Computed values

crystal	space group	method	unit cell dimension a [Å]	unit-cell edge length c [Å]
Fe8Co5Ni3	#99	DFT-r2SCAN	2.872	22.22